First-principles data

r2SCAN gives a Ga atom (bonded to 4 O; 3.98 Å from the defect) at an O vacancy holding two H (charge +2; as one H on metal and a hydroxyl; the missing O was bonded to 2 Ga and 1 Zn; nearest metals Ga at 1.7 Å, Zn at 1.9 Å, Ga at 2.5 Å, Ga at 3.1 Å and In at 3.5 Å) in In-Ga-Zn oxide (amorphous, 1:3:2 metal atomic ratio) (remark: not checked against measurements; a learned potential made the glass; without the cell's charged background, about 0.2 eV higher per unit of positive charge; with the core hole its sign may differ) an initial-state ΔBE(Ga 1s) vs. the Ga mean in the defect-free film of 0.07 eV and a Ga 1s BE shift (initial state only, same atom, defective minus pristine) of -0.11 eV.
r2SCAN predicts that a Ga atom (bonded to 5 O; 3.67 Å from the defect) at interstitial H (charge +1; as a hydroxyl; nearest metals Ga at 2.5 Å, In at 2.5 Å, In at 2.5 Å, Zn at 2.7 Å and In at 3.3 Å) in In-Ga-Zn oxide (amorphous, 4:1:1 metal atomic ratio) (remark: not checked against measurements; a learned potential made the glass; without the cell's charged background, about 0.2 eV higher per unit of positive charge; with the core hole its sign may differ) has an initial-state ΔBE(Ga 1s) vs. the Ga mean in the defect-free film of -0.04 eV and a Ga 1s BE shift (initial state only, same atom, defective minus pristine) of 0.06 eV.
r2SCAN gives a Ga atom (bonded to 4 O; 3.41 Å from the defect) at interstitial H (charge +1; as a hydroxyl; nearest metals Zn at 2.5 Å, Ga at 2.7 Å, In at 2.8 Å, Zn at 2.9 Å and Zn at 3.0 Å) in low-density amorphous structure of InGaZnO4 at 5.53 grams per cubic centimetre (remark: not checked against measurements; a learned potential made the glass; without the cell's charged background, about 0.2 eV higher per unit of positive charge; with the core hole its sign may differ) an initial-state ΔBE(Ga 1s) vs. the Ga mean in the defect-free film of 0.32 eV and a Ga 1s BE shift (initial state only, same atom, defective minus pristine) of 0.10 eV.
r2SCAN predicts that a Ga atom (bonded to 5 O; 3.65 Å from the defect) at interstitial H (charge +1; as a hydroxyl; nearest metals Ga at 2.4 Å, Zn at 2.8 Å, In at 2.8 Å, In at 3.4 Å and In at 3.5 Å) in amorphous In-Ga-Zn oxide (In:Ga:Zn = 2:3:1) (remark: not checked against measurements; a learned potential made the glass; without the cell's charged background, about 0.2 eV higher per unit of positive charge; with the core hole its sign may differ) has an initial-state ΔBE(Ga 1s) vs. the Ga mean in the defect-free film of 0.41 eV and a Ga 1s BE shift (initial state only, same atom, defective minus pristine) of 0.17 eV.
r2SCAN gives a Ga atom (bonded to 4 O; 3.64 Å from the defect) at interstitial H (charge -1; as a hydroxyl; nearest metals Ga at 2.5 Å, Ga at 2.5 Å, Zn at 2.6 Å, Zn at 2.7 Å and Ga at 3.1 Å) in amorphous ternary oxide containing gallium and zinc in a mole ratio of 2 to 1 (remark: not checked against measurements; a learned potential made the glass; metals trap two of the electrons, and in HSE06 such forms are almost never as stable as charge +1; includes a lasting rearrangement of the glass; without the cell's charged background, about 0.2 eV higher per unit of positive charge; with the core hole its sign may differ) an initial-state ΔBE(Ga 1s) vs. the Ga mean in the defect-free film of -0.06 eV and a Ga 1s BE shift (initial state only, same atom, defective minus pristine) of 0.12 eV.
r2SCAN predicts that a Ga atom (bonded to 4 O; to 5 O without the defect; 2.27 Å from the defect) at an O vacancy (charge +2; the missing O was bonded to 2 Ga and 1 Zn; nearest metals Zn at 2.2 Å, Ga at 2.3 Å, Ga at 2.3 Å, Ga at 3.0 Å and Ga at 3.2 Å) in In-Ga-Zn oxide (amorphous, 1:2:1 metal atomic ratio) (remark: not checked against measurements; a learned potential made the glass; without the cell's charged background, about 0.2 eV higher per unit of positive charge; with the core hole its sign may differ) has an initial-state ΔBE(Ga 1s) vs. the Ga mean in the defect-free film of 0.56 eV and a Ga 1s BE shift (initial state only, same atom, defective minus pristine) of 0.60 eV.
r2SCAN gives a Ga atom (bonded to 4 O; 3.72 Å from the defect) at an O vacancy holding one H (charge +1; as H on metal; the missing O was bonded to 3 Ga; nearest metals Ga at 1.8 Å, Ga at 2.0 Å, Ga at 2.2 Å, Ga at 3.1 Å and Zn at 3.1 Å) in amorphous In-Ga-Zn oxide (In:Ga:Zn = 1:4:1) (remark: not checked against measurements; a learned potential made the glass; without the cell's charged background, about 0.2 eV higher per unit of positive charge; with the core hole its sign may differ) an initial-state ΔBE(Ga 1s) vs. the Ga mean in the defect-free film of -0.04 eV and a Ga 1s BE shift (initial state only, same atom, defective minus pristine) of 0.02 eV.
r2SCAN gives a Ga atom (neighbours O at 1.84, 1.87 and 1.88 Å; H at 1.52 Å; nearest metal Zn at 2.94 Å; 1.52 Å from the defect) at an O vacancy holding one H (charge -1; as H on metal; the missing O was bonded to 3 Ga; nearest metals Ga at 1.5 Å, Ga at 1.7 Å, Ga at 2.1 Å, Ga at 3.2 Å and Ga at 3.4 Å) in amorphous ternary oxide containing gallium and zinc in a mole ratio of 5 to 1 (remark: not checked against measurements; a learned potential made the glass; metals trap two of the electrons, and in HSE06 such forms are almost never as stable as charge +1; without the cell's charged background, about 0.2 eV higher per unit of positive charge; with the core hole its sign may differ) an initial-state ΔBE(Ga 1s) vs. the Ga mean in the defect-free film of -0.34 eV and a Ga 1s BE shift (initial state only, same atom, defective minus pristine) of -0.19 eV.
r2SCAN gives a Ga atom (bonded to 4 O; 3.86 Å from the defect) at an O vacancy holding one H (charge +1; as H on metal; the missing O was bonded to 1 Ga and 3 Zn; nearest metals Ga at 1.7 Å, Zn at 2.1 Å, Zn at 2.4 Å, Zn at 2.8 Å and Zn at 3.3 Å) in In-Ga-Zn oxide (amorphous, 1:3:6 metal atomic ratio) (remark: not checked against measurements; a learned potential made the glass; without the cell's charged background, about 0.2 eV higher per unit of positive charge; with the core hole its sign may differ) an initial-state ΔBE(Ga 1s) vs. the Ga mean in the defect-free film of 0.05 eV and a Ga 1s BE shift (initial state only, same atom, defective minus pristine) of 0.09 eV.
r2SCAN gives a Ga atom (bonded to 5 O; to 6 O without the defect; 2.05 Å from the defect) at an O vacancy holding one H (charge +1; as H on metal; the missing O was bonded to 3 In and 1 Ga; nearest metals Ga at 2.1 Å, In at 2.2 Å, In at 2.3 Å, In at 2.6 Å and Zn at 3.6 Å) in In-Ga-Zn oxide (amorphous, 3:2:1 metal atomic ratio) (remark: not checked against measurements; a learned potential made the glass; without the cell's charged background, about 0.2 eV higher per unit of positive charge; with the core hole its sign may differ) an initial-state ΔBE(Ga 1s) vs. the Ga mean in the defect-free film of 0.07 eV and a Ga 1s BE shift (initial state only, same atom, defective minus pristine) of 0.34 eV.
r2SCAN predicts that a Ga atom (bonded to 4 O; 2.87 Å from the defect) at an O vacancy (charge 0; the missing O was bonded to 1 In and 2 Ga; nearest metals Ga at 1.5 Å, In at 1.7 Å, Ga at 2.9 Å, In at 3.0 Å and Zn at 3.2 Å) in In-Ga-Zn oxide (amorphous, 4:2:3 metal atomic ratio) (remark: not checked against measurements; a learned potential made the glass; with the core hole its sign may differ) has an initial-state ΔBE(Ga 1s) vs. the Ga mean in the defect-free film of 0.14 eV and a Ga 1s BE shift (initial state only, same atom, defective minus pristine) of 0.23 eV.
r2SCAN predicts that a Ga atom (bonded to 5 O; to 4 O without the defect; 3.85 Å from the defect) at interstitial H (charge -1; as a hydroxyl; nearest metals Ga at 2.2 Å, Ga at 2.7 Å, Ga at 3.0 Å, Ga at 3.2 Å and Ga at 3.3 Å) in amorphous form of Ga2O3 (remark: not checked against measurements; a learned potential made the glass; metals trap two of the electrons, and in HSE06 such forms are almost never as stable as charge +1; includes a lasting rearrangement of the glass; without the cell's charged background, about 0.2 eV higher per unit of positive charge; with the core hole its sign may differ) has an initial-state ΔBE(Ga 1s) vs. the Ga mean in the defect-free film of -0.01 eV and a Ga 1s BE shift (initial state only, same atom, defective minus pristine) of -0.04 eV.